ZnInAl10 (C2/m)
functional: DFT (r2SCAN)
electronic density of states near the Fermi level (within about 0.4 eV): 0.322 states/eV per atom
mixing enthalpy with respect to Cmmm ZnAl5 and Cmmm InAl5: 11.20 meV atom⁻¹

Au6Ag2Ge (010) (Cmmm), 7.0-Å-thick slab
functional: DFT-PBEsol
work function Φ: 5.02 eV